First-principles data

Q: What does r²SCAN give for Sr$_{3}$Zr$_{2}$SnO$_{9}$ [P4/mmm] (same cell size and shape as Sr$_{3}$Ti$_{2}$SnO$_{9}$)?
A: The direction-averaged hole mass m$_{h}$ (harmonic mean) is 1.224 m₀.

Q: What does MACE-MPA-0 (machine-learned potential) give for BaSrIn2As2 [Pm]?
A: The B$_{0}$ is 35 GPa.